compound & space group & functional & result \\
\hline
Hf4Rh3Zn & I4/mmm & r²SCAN & Hf 5d orbital occupancy per atom 3.0; normalized first moment of the occupied Hf 5d projected density of states about EF -2.86 eV; Rh 4d orbital occupancy per atom 8.3; normalized first moment of the occupied Rh 4d projected density of states about EF -3.31 eV; Zn 3d orbital occupancy per atom 9.9; normalized first moment of the occupied Zn 3d projected density of states about EF -7.73 eV \\
Rb2K2RhO4 & C2/m & r²SCAN & effective mass of electrons at an angle of 4° to the normal of the ab plane 5.7 m₀; electron effective mass at 4° from the a axis 31 m₀ \\
VInBeF₆ & No. 1 & r²SCAN+U+rVV10 & Bader volume averaged over Be sites 1.3 Å3; Bader volume averaged over In sites 30.0 Å3; Bader volume averaged over V sites 8.0 Å3; Bader volume averaged over F sites 15.1 Å3 \\
TiLa₄N₅ & No. 79 & r²SCAN & unscreened Drude plasma frequency ħω_p 2.64 eV; lowest of the three principal unscreened plasma energies 2.42 eV; lowest volume plasmon energy Ep 1.15 eV; energy width of the transparent range above the plasmon 0.64 eV; percentage of solar radiation absorbed by an opaque slab 71 %; luminous transmittance T_lum for a 10 nm thin film 66 % \\
Sn₂Ti₅C₃ & No. 166 & r²SCAN & intensity reflection coefficient at 450 nm 47 %; intensity reflection coefficient at 550 nm 47 %; intensity reflection coefficient at 633 nm 47 %; intensity reflection coefficient at 650 nm 48 % \\
ScTl₂CsF₆ & No. 14 & r²SCAN & Vzz at the Cs nucleus -12.1 ×10²¹ V/m²; asymmetry parameter of the electric field gradient at Cs 0.35; Cs quadrupolar coupling magnitude 1.00 MHz; highest nuclear quadrupole resonance frequency of cesium 0.212 MHz; Vzz at the Tl nucleus -2.60 ×10²¹ V/m²; asymmetry parameter of the electric field gradient at Tl 0.72 \\
ZnPt₃La₂P₄ & No. 115 & r²SCAN & imaginary part of the interband dielectric function at 0.5 eV 75; imaginary part of the interband dielectric function at 0.75 eV 45; imaginary part of the interband dielectric function at 1 eV 30; imaginary part of the interband dielectric function at 1.25 eV 20; imaginary part of the interband dielectric function at 1.5 eV 16; imaginary part of the interband dielectric function at 2 eV 13 \\
InCs₃Sb₂ & No. 72 & r²SCAN+rVV10 & antimony 5s band centre (filled states only, valence band top at zero) -8.02 eV; Sb 5p orbital occupancy per atom 4.2; antimony 5p band centre (filled states only, valence band top at zero) -1.03 eV \\
BiSc₆As₃P₂ & No. 12 & r²SCAN & NN Sc–As separation 2.65 Å; NN Sc–P separation 2.66 Å; NN Sc–Bi separation 2.87 Å \\
Pd₂ScY & No. 123 & r²SCAN & ΔHf -0.9 eV per atom \\
Cr₃Mn₃Co₂O₁₆ & No. 8 & r²SCAN+U & plasma frequency 0.72 eV; RMS Fermi velocity 0.81 ×10⁵ m/s; ρ0λ product 86.3 ×10⁻¹⁶ Ω m²; minimum unscreened plasma frequency 0.28 eV; plasma frequency along the direction where it is highest 0.97 eV; ρ × λ (best axis) 52.5 ×10⁻¹⁶ Ω m² \\
Mn₂AgTlBr₈ & No. 147 & r²SCAN+U+rVV10 & Tl 6s orbital occupancy per atom 2.0; normalized first moment of the occupied Tl 6s projected density of states about EF -3.80 eV; Tl 6p orbital occupancy per atom 0.7; Ag 4d orbital occupancy per atom 9.6; normalized first moment of the occupied Ag 4d projected density of states about EF -3.90 eV; Mn 3d orbital occupancy per atom 5.2 \\
C6H4Cl2N2Ni & Pnma & r²SCAN+rVV10 & splitting between the top valence band and the next same-spin band 0.01 eV \\
Al₂Au₅Ag & No. 71 & r²SCAN & lightness in the CIE L*a*b* color space 87; a* 1; CIELAB b* 6; chroma in the CIE L*a*b* colour space 6 \\
Na5ErMo4O16 & I41/a & r²SCAN & Pugh's ratio B/G 2.33; speed of sound (longitudinal) 4.63 km s⁻¹; speed of sound (transverse waves) 2.42 km s⁻¹; average elastic wave velocity vm 2.70 km s⁻¹; Debye temp. 334 K; κ_min 0.91 W/m-K \\
Pt₃Mn₂Sr & No. 191 & r²SCAN & NN Mn–Pt separation 2.62 Å; NN Sr–Mn separation 3.25 Å \\
Au2In2Ga & P21/m & r²SCAN & N(EF) 0.36 per eV per atom \\
Y5Sb4Te & I4/mmm & r²SCAN+rVV10 & Te 5s orbital occupancy per atom 1.6; normalized first moment of the occupied Te 5s projected density of states about EF -12.71 eV; Te 5p orbital occupancy per atom 4.5; normalized first moment of the occupied Te 5p projected density of states about EF -4.40 eV \\
Cu₂TaHfGe₄ & No. 99 & r²SCAN & Vzz at the Hf nucleus 1.90 ×10²¹ V/m²; asymmetry parameter of the electric field gradient at Hf 0.00; Hf quadrupolar coupling magnitude 155 MHz; highest nuclear quadrupole resonance frequency of hafnium 33.1 MHz; Vzz at the Ta nucleus -8.83 ×10²¹ V/m²; asymmetry parameter of the electric field gradient at Ta 0.00 \\
CsAu3S2 & P-3m1 & r²SCAN+rVV10 & Vzz at the Cs nucleus 4.54 ×10²¹ V/m²; asymmetry parameter of the electric field gradient at Cs 0.00; Cs quadrupolar coupling magnitude 0.376 MHz; highest nuclear quadrupole resonance frequency of cesium 0.081 MHz; Vzz at the S nucleus -0.088 ×10²¹ V/m²; asymmetry parameter of the electric field gradient at S 0.00 \\
AlHfRh₂ & No. 139 & r²SCAN & resistivity × MFP, worst axis 67.8 ×10⁻¹⁶ Ω m² \\
Sc₆Ge₂AsS₃ & No. 12 & r²SCAN & As quadrupolar coupling magnitude 4.94 MHz; highest nuclear quadrupole resonance frequency of arsenic 2.62 MHz \\
NpYLi₂Cl₈ & No. 10 & r²SCAN+rVV10 & energy above the ground-state hull 76 meV per atom; cohesive energy of the solid 4.29 eV per atom; density 3.44 g/cm³; ΔHf (incl. SOC) -2.358 eV per atom \\
La3ScAl2O9 & P-3m1 & r²SCAN & La 5d orbital occupancy per atom 1.1; lanthanum 5d band centre (filled states only, valence band top at zero) -2.55 eV; La 4f orbital occupancy per atom 0.2; lanthanum 4f band centre (filled states only, valence band top at zero) -1.55 eV; Sc 3d orbital occupancy per atom 1.3; scandium 3d band centre (filled states only, valence band top at zero) -2.77 eV \\